First-principles data

DFT-LDA run on manganous pyrophosphate (space group No. 14) (remark: not the ground state) finished: shortest Mn–neighbor distance in the first coordination shell = 2.068 Å, longest Mn–X distance (X = first-shell neighbor) = 2.253 Å
DFT (PBEsol) run on Pb₄MnS₂Te₃ (space group No. 12) finished: shortest Mn–neighbor distance in the first coordination shell = 2.550 Å, longest Mn–X distance (X = first-shell neighbor) = 3.071 Å
DFT (PBEsol) run on MnFe₅ (space group No. 10) finished: shortest Mn–neighbor distance in the first coordination shell = 2.401 Å, longest Mn–X distance (X = first-shell neighbor) = 2.411 Å
rev-vdW-DF2 run on MnNiCl2I2 (space group Cm) finished: shortest Mn–neighbor distance in the first coordination shell = 2.492 Å, longest Mn–X distance (X = first-shell neighbor) = 2.530 Å